Ru4GeSi3 (R3) by r2SCAN (remark: doubtful: the gap is so narrow that the bands may be inverted) -> electron effective mass 1.16 m_e
M'-yttrium tantalate (P2/c) by LDA (remark: doubtful: the result may have an error that comes from the set-up or the analysis) -> electron effective mass 1.71 m_e
Sc5InAlN7 (Cm), -0.8% biaxial strain in the (001) plane by r2SCAN -> electron effective mass 0.43 m_e
WMoSSe3 (P3m1), +3% biaxial strain in the (0001) plane by TASK (remark: doubtful: the gap is so narrow that the bands may be inverted) -> electron effective mass 0.63 m_e
TiSiC2 (R3m), +2% biaxial strain in the (0001) plane by r2SCAN -> electron effective mass 0.71 m_e
BaPbTi2O6 (Pmm2) by PBE (remark: doubtful) -> electron effective mass 0.86 m_e
Ca2AlBiO6 (Fm-3m), at 6 GPa by PBE -> electron effective mass 0.24 m_e
Sc2ZnSnO6 (P-6m2) by PBEsol -> electron effective mass 0.46 m_e
ZrTi3O8 (Cmmm) by PBE (remark: doubtful) -> electron effective mass 1.04 m_e
LiLaTi2O6 (I-42m) by mBJ -> electron effective mass 0.96 m_e
Ga2InP3 (P3m1), -2.25% biaxial strain in the (0001) plane, other dimensions held by optB88-vdW -> electron effective mass 0.10 m_e
Rb4Si2GeCS2 (Cm), +0.8% uniaxial strain along [100] by PBEsol+D3(BJ) -> electron effective mass 0.61 m_e
chalcopyrite zinc germanium phosphide by PBEsol -> electron effective mass 0.35 m_e
Hf2TiO6 (Immm) by mBJ (remark: doubtful) -> electron effective mass 2.16 m_e
YScSi2O7 (C2) by PBE -> electron effective mass 2.10 m_e
Sr3HfTi2O9 (P4/mmm), -0.5% biaxial strain in the (100) plane by PBEsol -> electron effective mass 0.60 m_e
Li2Co3TaO8 (R-3m), +1% uniaxial strain along [0001] by PBEsol -> electron effective mass 1.56 m_e
Mg2GeSiN4 (Pc) by PBE -> electron effective mass 0.30 m_e
CaZnO2 (R-3m) by LAK -> electron effective mass 0.33 m_e
InGaAl2N4 (P3m1), -1% biaxial strain in the (0001) plane by PBE -> electron effective mass 0.20 m_e
InAlO3 (R32) by PBEsol -> electron effective mass 0.26 m_e
W2Se3Te (Pmn21) by PBE+D3(BJ) (remark: doubtful) -> electron effective mass 0.42 m_e
Zn2HfSnO6 (R3), +1.6% biaxial strain in the (11-20) plane by PBE -> electron effective mass 0.28 m_e
SbNiO3 (R3) by PBE+U (remark: doubtful) -> electron effective mass 0.90 m_e
Ga4AlP5 (Imm2), -3.6% biaxial strain in the (001) plane, other dimensions held by PBE (remark: doubtful: differences from other cells or methods may come from unequal k-meshes, smearings or other settings) -> electron effective mass 0.31 m_e
K2Zn6O7 (P42/mnm), -1.6% biaxial strain in the (001) plane by PBEsol -> electron effective mass 0.23 m_e
tetragonal hafnium oxide, -1.2% biaxial strain in the (100) plane by GLLB-SC -> electron effective mass 0.95 m_e
TiGeC2 (P63mc) by LDA -> electron effective mass 0.53 m_e
SnGeSiN4 (Pm), -3.6% biaxial strain in the (100) plane, other dimensions held by PBE -> electron effective mass 0.36 m_e
aluminum tantalate (AlTaO4) (C2/m) by PBEsol (remark: doubtful) -> electron effective mass 1.20 m_e
MgCdZnO3 (Cm) by PBEsol -> electron effective mass 0.18 m_e
LiCdPO4 (I-4) by PBE+D3(BJ) -> electron effective mass 0.57 m_e